Calculated properties

clean Pt(111) surface, reaction Hf(NMe2)4 → C8H23HfN4* + H* (by C-H scission; Hf(NMe2)4 = tetrakis(dimethylamido)hafnium) at a full inhibitor layer of ethanol (bound by EtOH → C2H5O* + ½ H2; 4.2 per nm²), 1.67 nm² supercell, gas pressure 10 Pa by transition-state theory on rev-vdW-DF2//r²SCAN+rVV10 (remark: not checked against measurements; from a constrained structure, not a true saddle; the reference layer relaxed to a lower form; with estimated vibrations) → log k_b (base 10, backward reaction, s⁻¹) at 250 °C 8.3, log10 of the probability of reaction per gas-surface collision at 250 °C -4.8
Cu2O(100) surface bearing 5.6 bridging OH groups per nm², representing the native oxide of copper, bis(dimethylamino)dimethylsilane adsorbed, slab cell with a surface area of 1.43 nm² by transition-state theory on rev-vdW-DF2//r²SCAN+rVV10 (remark: not checked against measurements) → Arrhenius activation energy of molecular desorption at 250 °C 0.77 eV, log10 of the first-order rate constant for molecular desorption in s⁻¹ at 150 °C 10.1, log10 of the first-order rate constant for molecular desorption in s⁻¹ at 250 °C 11.9, log10 of the first-order rate constant for molecular desorption in s⁻¹ at 350 °C 13.1
TiN(111)/o-Hf0.5Zr0.5O2/TiN(111) capacitor with 5.6 excess O atoms/nm², Ti atom (bonded to 5 N at 2.05 to 2.16 Å and 1 O at 2.24 Å; bonded to the added O; 2.3 Å into the electrode from the electrode's outer plane that the polarization points towards) at O on N's site (1.1 Å into the electrode from the electrode's outer plane that the polarization points towards) in a stack by r²SCAN ΔSCF (remark: atoms' shifts narrowly missed their lab check; one small model of the interface; the oxide has a head-to-head domain wall) → titanium 2p3/2 photoelectron binding energy E_b below the Fermi level, calibrated to one experimental reference line 455.25 eV, Ti 2p core-level shift (CLS) referenced to the mean binding energy within the electrode in the absence of the defect 0.10 eV
TaC(100) surface without adsorbates, recoil ejection of C from the surface, T = 0 K, cell area A = 0.79 nm², E_recoil = 9.255 eV, outward and ⊥ surface, outermost C bound to 5 substrate Ta atoms, single trajectory by r²SCAN molecular dynamics → normal translational energy E_n of C at time 51.16 fs 0.89 eV, normal translational energy E_n of C at time 66.25 fs 0.68 eV
Cl on O's site in a stack of orthorhombic Hf0.5Zr0.5O2 between W(001) electrodes with 6.0 more O per nm², 1.5 Å from the electrode's outer plane at interface 1, at a site bonded to 1 W + 2 Zr, 7.5×10¹³ per cm² by DFT (r2SCAN) (remark: one site in one model; the defect moves or rebonds away from this site; not checked against measurements) → E_form (E_F = electrode Fermi level, μ referenced to molecular Cl2 and O2) 3.49 eV
surface reaction Ir(CH2CHCH2)(ads) + H(ads) → Ir(ads) + CH3CHCH2(ads) on Ir(111) by RPBE//rev-vdW-DF2 (remark: this method puts whole depositions too far uphill) → reaction energy with each species adsorbed separately 1.24 eV
(100) HfF4 surface, reaction Hf(NH3)* + NH3(g) → Hf(NH3)2* at a top Hf atom (originally bonded to 6 F), A = 1.52 nm² per surface cell by r²SCAN+rVV10 (remark: not checked against measurements) → ΔE_uptake of the ligand -1.21 eV
Lu4Ru7Ge6 (Im-3m) by DFT (r2SCAN) → cell parameter a 8.239 angstrom; vs experiment: a = 8.256 Å (U4Re7Si6 type)
organosilicate glass (SiCOH) with one methyl group to each Si (modelled as Si22C22O33H66), reaction Si-O + H2O → Si-OH + H-O of one molecule with one Si-O bond, at one 1.62 Å bond picked for a low transition state, with the attacked Si bonded to 3 O and 1 C, and the leaving O to 2 Si at an angle of 152° to the bond by r²SCAN+rVV10 (remark: the glass is a bond-switching model) → ZPE correction to the energy of the unreacted molecule next to the bond (relative to the free gas and bare glass) 0.10 eV, ZPE correction to the TS energy (relative to the gas-phase molecule and the empty glass) 0.01 eV, zero-point vibrational energy correction to the reaction energy (isolated molecule and bare glass as reactants) 0.11 eV
Sc-doped monoclinic ZrO2 (P21/c) with Sc on 6.25% of cation sites and charge-compensating vacancies on 1.56% of O sites, film constrained in plane to the (001) net of the polar phase, biaxially strained by -3%, own lowest-energy orientation, alloy modeled by one Zr30Sc2O63 SQS by r²SCAN+rVV10 → ECN of Sc 6.1, average bond length l_av of Sc 2.100 angstrom, ECN of Zr 6.5, average bond length l_av of Zr 2.111 angstrom, ECN of O 3.4, average bond length l_av of O 2.110 angstrom
vacancy left by removing one Ti atom from the Si/Ti-terminated (010) surface of FeB-type TiSi, ideal bulk-truncated surface by PBEsol + transition-state theory with r²SCAN vibrations (remark: the same calculation in r2SCAN missed its lab check on pure metals' adatoms; this ideal face wouldn't be stable in equilibrium) → lg D_defect (D in cm²/s, 300 °C, along [001]) -16.4, log10 of the surface mass-transport diffusivity δD (cm³/s) at 100 °C along [001], stoichiometric crystal -39.8, log10 of the surface mass-transport diffusivity δD (cm³/s) at 300 °C along [001], stoichiometric crystal -28.9, log10 of the surface mass-transport diffusivity δD (cm³/s) at 400 °C along [001], stoichiometric crystal -25.9
oxygen vacancy in TiN(001)/a-ZrO2/TiN(001) stack with 5.2 extra O atoms per nm², N = 8.6×10¹³ cm⁻², a-ZrO2 site coordinated to 3 Zr, 4.1 Å from the electrode's outermost plane at interface 1 by hybrid DFT (HSE06) (remark: one site in one model; only metastable here) → electron transfer to the electrode from the defect (QTAIM/Bader), number of electrons 0.70, closest Zr-Zr approach across the vacancy 3.83 angstrom
lithium- and tantalum-codoped wurtzite AlN, with 16.7% and 16.7% of cation sites occupied, respectively, zero external stress, random alloy modelled by one Al32Li8Ta8N48 SQS, no domain walls by DFT (r2SCAN) (remark: the same calculation in r2SCAN+rVV10 missed its lab check; functionals disagree widely) → substrate-clamped piezoelectric response d33,f along c 19.15 pm/V
zinc-blende Si0.5Ge0.5, vacancy-phosphorus pair (Vac_Si–P_Ge), ordered alloy, lowest-energy configuration for each charge state by DD-r²SCAN (remark: not checked against measurements) → lowest diagonal component of the elastic dipole tensor in its principal axes, for charge state +1 and a Fermi level at the valence band edge (positive if it swells the crystal) -13.6 eV, intermediate principal value of the elastic dipole tensor (positive = expansive) for charge state +1, Fermi level at the VBM -13.6 eV, maximum principal elastic dipole, charge +1, E_F − E_VBM = 0 (positive for expansion) 5.6 eV
reaction Ni(acac)2* → Ni(acac)* + acac* on Al/Ni-terminated NiAl(110) precovered with 1.8 acac per nm², 1.64 nm² cell, acac: acetylacetonate by harmonic transition-state theory on rev-vdW-DF2 (remark: this method missed its lab check on clean surfaces' barriers; DFT didn't follow the whole path; may be too fast, as any rise to the separated fragments isn't counted) → log10(k_1/s⁻¹), forward step, T = 200 °C 7.8, log10(k_1/s⁻¹), forward step, T = 300 °C 8.7, log10(k_1/s⁻¹), forward step, T = 400 °C 9.3, log10 of the reactive uptake coefficient at 300 °C, excluding site blocking by the layer 0.0
gas-phase reaction Hf(CH3O)3Cp + Si(NH2)4 → Hf(NHSi(NH2)3)(CH3O)2Cp + CH3OH, second reactant: a molecular model of an amino group; surface modeled: silicon nitride by transition-state theory with Eckart tunneling on PBE0-D3(BJ)//ωB97X-D3(BJ) (remark: not checked against measurements; another of the model's groups binds in the highest saddle, which may lie too low; overstated, as the saddle lies below the reactants) → log10 k_HPL at 100 °C (k in cm³/molecule/s) -17.4, log10 k_HPL at 200 °C (k in cm³/molecule/s) -17.3, log10 k_HPL at 300 °C (k in cm³/molecule/s) -17.2, log10 k_HPL at 400 °C (k in cm³/molecule/s) -17.0
InGaZnO4 with an amorphous structure, O atom (neighbours In at 2.12 Å (which has 4 O), Ga at 2.12 Å (6 O), In at 2.13 Å (6 O), In at 2.42 Å (6 O); 2.21 Å from the defect) at an O vacancy (charge +2; the missing O was bonded to 3 In and 1 Ga; nearest metals In at 2.1 Å, Ga at 2.3 Å, In at 2.5 Å, In at 3.0 Å and Ga at 3.3 Å), broadening = 1 eV, energy calibrated to expt. ZnO peak by r²SCAN with a full core hole (remark: such values missed their lab check; a learned potential made the glass; includes a lasting rearrangement of the glass) → O K-edge absorption onset at a cross section of 0.25 Mb 531.36 eV, intensity-weighted mean energy of the O K-edge absorption (528–548 eV) 538.35 eV, energy of the 1st of 2 peaks in the oxygen K-edge X-ray absorption spectrum 534.8 eV, energy of the 2nd of 2 peaks in the O K-edge XANES 546.9 eV
aqueous cleavage of the Sn-O bond of Sn(OH)3-OSi(OH)3 (a cluster model of a silicate of Sn) by water, hydrolysis in pure H₂O, 3 explicit waters in addition to the reactants by ωB97M-V/SMD//B3LYP-D4 (remark: this method missed its lab check; includes the metal's uptake of water; the metal may hold too few waters; forms with a further bridge, which can be much lower, were left out) → electronic energy ΔE of the prereaction complex referenced to the free reactants -109.7 kJ mol⁻¹, electronic energy ΔE of the product complex referenced to the free reactants -82.8 kJ mol⁻¹
CH2CCHCCH on the mixed nickel/silicon-terminated NiSi (111) surface by RPBE//rev-vdW-DF2 (remark: the same calculation in rev-vdW-DF2 missed its lab check) → adsorption energy ΔE_ads (exothermic negative) -3.11 eV, formation energy referenced to gas-phase CH4 and H2 6.54 eV
fcc Cu Σ13 (320)[001] symmetric tilt grain boundary containing In, Γ = 1/0.69 atoms/nm² by DFT (r2SCAN) (remark: this method missed its lab check) → ΔE_seg for the most stable segregation site, bulk Cu substitutional reference (negative = attractive) -0.96 eV
lanthanum-doped zinc blende Al0.83Sc0.17N, 4.17 at.% on the cation sublattice, relaxed lattice parameters and positions (zero stress), one Al38Sc8La2N48 SQS, no configurational averaging by r²SCAN+rVV10 → ECN of Al 4.0, average bond length l_av of Al 1.908 angstrom, ECN of Sc 4.0, average bond length l_av of Sc 2.068 angstrom, ECN of La 4.0, average bond length l_av of La 2.299 angstrom
the reaction Mo(Cp)* → Mo(cyclo[CCHCHCHCH])* + H* on Mo(321) by harmonic transition-state theory on r²SCAN+rVV10//rev-vdW-DF2 (remark: the same calculation in rev-vdW-DF2 missed its lab check on barriers) → log10(k_1/s⁻¹), forward step, T = 200 °C 8.9, log10(k_1/s⁻¹), forward step, T = 300 °C 9.7, log10(k_1/s⁻¹), forward step, T = 400 °C 10.2, 300 °C reverse rate constant per site at unit coverages, log10(k/s⁻¹) 3.6
fifth transition state in the aqueous cleavage of the Si-Si bond of SiH2(OH)-Si(OH)3 (a cluster model of silicon) by HF2⁻, 3 further explicit waters, etchant at 1 mol/L, associative path; at this point: 2 H transfers by B3LYP-D4/C-PCM → Si–Si(leaving group) distance 4.411 angstrom, magnitude of the imaginary wavenumber 802 cm^-1
amorphous In-Ga-Zn oxide (In:Ga:Zn = 3:1:2), O atom (bonded to 3 In and 1 Zn; 2.92 Å from the defect) at an O vacancy (charge 0; the missing O was bonded to 2 In and 2 Zn; nearest metals Zn at 1.7 Å, In at 2.0 Å, Zn at 2.3 Å, In at 2.5 Å and In at 3.2 Å) by HSE06 on r²SCAN geometries (remark: such values missed their lab check; a learned potential made the glass; it may ionize in a larger cell) → ¹⁷O C_Q -2.26 MHz